Computed values

[DFT (PBEsol)] AgCd₂GaSe₄ [I4̄2m], (100) facet, t_film = 9.0 Å: IP = 5.80 eV